Simulation summary

Crystal	Space group	Theory	Result
monoclinic CaMg5AlGa	C2/c, no. 15	r2SCAN+D3(BJ)-ATM	electronic DOS in a window of about ±0.4 eV centered on the Fermi energy 0.346 states/eV per atom
tetragonal MgZn4S4Te	I-4m2, no. 119	GGA-PBEsol	mean atomic volume 21.5 Å³ per atom